Calculated properties

## TaCoIrAl5 (#25)
MACE-MPA-0 (machine-learned potential) results
remark: without LO-TO splitting
highest optical phonon frequency at Γ: 364 cm-1

## Hg2ZnSe2Te (#119)
PBEsol results
remark: without LO-TO splitting
highest optical phonon frequency at Γ: 190 cm-1

## Pt2Si3 (#164)
PBEsol results
remark: without LO-TO splitting
highest optical phonon frequency at Γ: 320 cm-1

## Fe3Pd3Ni2 (Pmmm)
EAM (force field) results
remark: without LO-TO splitting
highest optical phonon frequency at Γ: 254 cm-1

## YCoIn (#12)
PET-OMat-S (machine-learned potential) results
remark: without LO-TO splitting
highest optical phonon frequency at Γ: 221 cm-1

## Cu2SnSeS2 (#9)
r2SCAN results
remark: without LO-TO splitting
highest optical phonon frequency at Γ: 339 cm-1

## C6HI2N3O6 (#5)
SevenNet-l3i5+D3(BJ) (machine-learned potential) results
remark: without LO-TO splitting
highest optical phonon frequency at Γ: 3150 cm-1

## PdCuZn4 (#12)
PBEsol results
remark: without LO-TO splitting
highest optical phonon frequency at Γ: 213 cm-1

## PbHg2ZnS4 (#160)
PET-OMAD-S (machine-learned potential) results
remark: without LO-TO splitting
highest optical phonon frequency at Γ: 307 cm-1

## Ti2CoRuSi2 (#160)
PET-OMat-S (machine-learned potential) results
remark: without LO-TO splitting
highest optical phonon frequency at Γ: 328 cm-1

## C5H10N2NiO8 (#2), pressure: 2 GPa
rVV10 results
remark: without LO-TO splitting
highest optical phonon frequency at Γ: 3415 cm-1

## Mg2Hf2Nb (#139)
PET-OMat-S (machine-learned potential) results
remark: doubtful: it relaxed to a cell whose proportions differ from the given one's by over 8%; without LO-TO splitting
highest optical phonon frequency at Γ: 244 cm-1

## Cs2InCl5 (#123)
PBEsol results
remark: without LO-TO splitting
highest optical phonon frequency at Γ: 271 cm-1

## rock salt yttrium mononitride (#225), under biaxial strain of -1.6% in the (110) plane
PBEsol results
remark: without LO-TO splitting
highest optical phonon frequency at Γ: 248 cm-1

## ordered Zn0.375Cd0.625Se0.5Te0.5 (#8)
Stillinger-Weber (force field) results
remark: without LO-TO splitting
highest optical phonon frequency at Γ: 298 cm-1

## VFeCoNi (#47)
r2SCAN results
remark: doubtful; without LO-TO splitting
highest optical phonon frequency at Γ: 287 cm-1

## C18H12N2O2 (C2), at 4 GPa
PET-OMat-S+D3(BJ) (machine-learned potential) results
remark: without LO-TO splitting
highest optical phonon frequency at Γ: 3209 cm-1

## BaCdAg2Te2F2 (#99)
PET-MAD-S 1.6 (machine-learned potential) results
remark: without LO-TO splitting
highest optical phonon frequency at Γ: 278 cm-1

## Hf2VRu (#123)
MACE-MPA-0 (machine-learned potential) results
remark: not the ground state; without LO-TO splitting
highest optical phonon frequency at Γ: 189 cm-1

## SnSi8C (#160)
PBEsol results
remark: without LO-TO splitting
highest optical phonon frequency at Γ: 719 cm-1

## LaCuOSe (P4/nmm)
r2SCAN+D4 results
remark: without LO-TO splitting
highest optical phonon frequency at Γ: 446 cm-1

## ordered Hf3.5Zr0.5CN (#25)
MACE-MPA-0 (machine-learned potential) results
remark: without LO-TO splitting
highest optical phonon frequency at Γ: 519 cm-1

## HfTi2Mo2N5 (R-3m)
PET-OMat-S (machine-learned potential) results
remark: without LO-TO splitting
highest optical phonon frequency at Γ: 545 cm-1

## Ni6Ga2Zn (#12)
PET-OMat-S (machine-learned potential) results
remark: without LO-TO splitting
highest optical phonon frequency at Γ: 252 cm-1

## FeCu7 (#139)
PET-OMat-S (machine-learned potential) results
remark: without LO-TO splitting
highest optical phonon frequency at Γ: 255 cm-1

## Li2ZnSiTe4 (#82)
r2SCAN results
remark: without LO-TO splitting
highest optical phonon frequency at Γ: 355 cm-1

## C10H24Cu2N4O8 (#2), pressure: 2 GPa
rVV10 results
remark: not the ground state; doubtful; without LO-TO splitting
highest optical phonon frequency at Γ: 3105 cm-1

## Ni2CuAl4 (R-3m)
MACE-MPA-0 (machine-learned potential) results
remark: without LO-TO splitting
highest optical phonon frequency at Γ: 338 cm-1

## ordered Ba0.25Ca0.75MgBiH (#107)
PET-OMAD-S (machine-learned potential) results
remark: without LO-TO splitting
highest optical phonon frequency at Γ: 900 cm-1

## Cd2Be2SSe3 (P3m1)
PET-OMAD-S (machine-learned potential) results
remark: without LO-TO splitting
highest optical phonon frequency at Γ: 587 cm-1

## La2MnAlSe6 (#225)
PET-OMat-S (machine-learned potential) results
remark: without LO-TO splitting
highest optical phonon frequency at Γ: 287 cm-1

## Co2PtCu (#47)
LDA results
remark: without LO-TO splitting
highest optical phonon frequency at Γ: 268 cm-1